First-principles data

Task: estimate the PBEsol on r²SCAN+rVV10 geometries result for a freestanding Hf0.5Zr0.5O2 membrane with (112) faces and 8 cation layers, derived from the tetragonal P42/nmc polymorph (indexed with a = 3.6 Å, b = 3.6 Å, c = 5.2 Å, alternating Hf/Zr layers, coverage of 3 HCl per 37 Å² surface cell on each side) (remark: not checked against measurements; it may have no barrier to the lower form; sensitive to the arrangement of H; only metastable).
Answer: absolute difference in E_vac between the top and bottom surfaces 0.15 eV

Task: estimate the r²SCAN+rVV10 result for a free-standing (01-11) film of 6 cation layers cut from hexagonal (P-3m1) La2O3 (indexed on a 3.9 × 3.9 × 6.1 Å cell, 2×1 cell, with 8 H2O taken up on each face per 55 Å² cell) (remark: not checked against measurements; some molecules are loosely bound and turn easily; sensitive to the arrangement of H).
Answer: absolute difference in E_vac between the top and bottom surfaces 0.00 eV and change in ionization potential relative to the bare film (from the bulk VBM, averaged over both surfaces) -0.09 eV

Task: estimate the LDA on r²SCAN+rVV10 geometries result for a free-standing HfO2 slab (parent phase: antipolar orthorhombic Pbca, orientation: (210), cation layers: 3) (Miller indices referred to a 10.0 × 5.2 × 5.0 Å cell, clean surface) (remark: not checked against measurements; it may have no barrier to the lower form; only metastable).
Answer: absolute difference in E_vac between the top and bottom surfaces 0.25 eV

Task: estimate the PBEsol on r²SCAN+rVV10 geometries result for a free-standing (110) film of 4 cation layers cut from α-PbO2-type (Pbcn) GeO2 (indexed on a 4.3 × 5.3 × 4.8 Å cell, with 2 HF taken up on each face per 33 Å² cell) (remark: not checked against measurements; sensitive to the arrangement of H).
Answer: absolute difference in E_vac between the top and bottom surfaces 0.00 eV

Task: estimate the LDA on r²SCAN+rVV10 geometries result for a free-standing (100) film of 8 cation layers cut from rock salt (Fm-3m) AlN (2×2 cell, with 3 H2O taken up on each face per 32 Å² cell) (remark: not checked against measurements; it may have no barrier to the lower form; sensitive to the arrangement of H; only metastable).
Answer: absolute difference in E_vac between the top and bottom surfaces 0.00 eV